Calculations on Si<sub>3</sub>Ge (P-4m2) with a substitutional In concentration of 3.8×10²⁰/cm³ (3.12% of Ge lattice sites) (neutral dopants arranged periodically in an ordered alloy, fixed undoped r2SCAN cell, without spin-orbit interaction) with LAK on r²SCAN geometries (remark: not checked against measurements) yield an E<sub>C</sub> at 0.33 of ΓZ minus E<sub>CBM</sub> (undoped host) of 0.156 eV and a Δ(E<sub>valley</sub> − E<sub>CBM</sub>) on doping for the conduction valley at fraction 0.33 from Γ toward Z of -0.001 eV.
Calculations on Si3Ge (P-4m2) with S on 2.08% of the Si sites (7.5×10²⁰ cm⁻³) (ordered alloy, periodic array of neutral dopants, site beside 2 Si and 2 Ge, at the undoped r2SCAN lattice, site symmetry mm2, no spin-orbit coupling) with r²SCAN (remark: not checked against measurements; another form is close in energy, and other methods may prefer it; its carriers are neither clearly free nor bound) yield an E<sub>C</sub> at 0.33 of ΓZ minus E<sub>CBM</sub> (undoped host) of 0.189 eV.